| formula | case | theory | remark | result |
|---|---|---|---|---|
| oxygen vacancy near the a-HfO2/a-Al2O3 interface | 0.5 Å into the amorphous HfO2 from interface 2, at a site bonded to 1 Al + 3 Hf, Fermi level at the VBM of amorphous HfO2, against O2 molecules | HSE | one site in one model; not converged with the cell's size; a lower structure may be missing; not checked against measurements | E_f (q = +2) -1.75 eV |
| monoclinic (P21/c) HfO2 with Al on 3.12% of the cation sites and F on 1.56% of the anion sites | stress-free, one quasi-random Hf31AlO63F cell | r2SCAN+rVV10 | not checked against measurements | energy relative to the polar o-phase (Pca2_1) -43.6 meV per formula unit |
| vanadium on W's site beside a vacancy of S in free-standing monolayer 2H-WS2 | - | HSE | not checked against measurements | binding energy (neutral pair from neutral constituents, positive means attraction) 0.20 eV |
| a-SiO2 with an OH site density of 4.1 sites/nm² | reaction O-H* + Hf(NO3)4 → O-Hf(NO3)3* + HNO3, 1.45 nm² cell, gas at 10 Pa | transition-state theory on ωB97M-V//r2SCAN+rVV10 | r2SCAN+rVV10 missed its lab check on sticking probabilities; one patch of a glass that a learned potential made; the slab has a lower form | log10(net TOF / s⁻¹) at 150 °C, without competing reactions 1.8; log10(net TOF / s⁻¹) at 250 °C, without competing reactions 2.0; log10(net TOF / s⁻¹) at 350 °C, without competing reactions 1.3; log10(net TOF / s⁻¹) at 450 °C, without competing reactions 0.9 |